Simulation summary

formula; symmetry; case; theory; quadrupole coupling eQVzz/h of ²⁷Al [MHz]; field-gradient asymmetry η; net spin on the atom (in its Voronoi cell) [electrons]; net s spin on the atom (in its PAW sphere) [electrons]; net p spin on the atom (in its PAW sphere) [electrons]; net d spin on the atom (in its PAW sphere) [electrons]
wurtzite aluminum nitride; P6₃mc, no. 186; calcium–vacancy complex (Ca_Al–V_N), charge +1, spin 1/2, about Cs symmetry, nucleus: Al with 3 N at 1.82 to 1.84 Å, 3.75 Å from the atom with the most spin; HSE06; 25.7; 0.05; 0.061; -0.001; 0.003; 0.003